Computed values

SrPt2Al [R-3m] by PBEsol → cell volume per atom 21.5 Å³/atom
Ba2CuO2Se [P4/mmm] by OFR2 → cell volume per atom 19.5 Å³/atom
TiCrC [P4/nmm] by MACE-MPA-0 (machine-learned potential) → cell volume per atom 10.9 Å³/atom
ZrMoNbN3 [P3m1] by HSE12s → cell volume per atom 10.6 Å³/atom
Nb3CrC4 [Pm-3m] by PBEsol → cell volume per atom 10.5 Å³/atom
ordered W0.5Mo0.5N [P3m1] by HSE06 → cell volume per atom 11.5 Å³/atom
ordered InSbTe0.5S1.5Se [Pm] by r2SCAN+D3(BJ) → cell volume per atom 28.3 Å³/atom
La2Se3 [Fddd] by r2SCAN → cell volume per atom 35.3 Å³/atom
HfTa2Pt2S10 [C2/m], under biaxial strain of +0.75% in the (100) plane by HSE06+D3(BJ) → cell volume per atom 19.0 Å³/atom
SnGeTe3 [P-31m] by optB86b-vdW → cell volume per atom 31.6 Å³/atom
Mg6Pd2Al [P-3m1] by HSE06 → cell volume per atom 18.2 Å³/atom
ordered Hf0.25Zr0.5Ti0.25O2 [P-42m] by vdW-DF3-opt2 → cell volume per atom 10.8 Å³/atom
inverse spinel Mg2SnO4 [Imma] by r2SCAN → cell volume per atom 11.5 Å³/atom
YZrP [Fmmm] by HSE06 → cell volume per atom 20.6 Å³/atom
Au2Ag2In3Sn5 [Fmm2] by HSE06 → cell volume per atom 24.9 Å³/atom
Sr2Cu3O5 [Cmmm] by HSE06 → cell volume per atom 13.2 Å³/atom